Computed values

Crystal	Space group	Case	Functional	Computed smallest direct gap [eV]
C10H5Cl2NO2	P-1	at 3 GPa	PBE0	4.357